## AlBr2I [P3_112, no. 151]
HSE06 results
theoretical min. direct gap: 2.24 eV
theoretical E_g (with SOC): 2.15 eV

## MgMnO4Sc [Cm, no. 8]
r²SCAN+U results
remark: the magnetic order is undecided
net spin moment: 0.6 Bohr magnetons per atom

## CuMoO3 [P-1]
r2SCAN results
formation energy from the elements: -1.6 eV atom⁻¹

## AgO5PRu [Pnma, no. 62]
r²SCAN+rVV10 results
maximum local moment m_max: 0.74 μ_B
saturation magnetization: 0.00 T
energy of the lowest non-ferromagnetic order relative to the ferromagnetic state: -125 meV per magnetic atom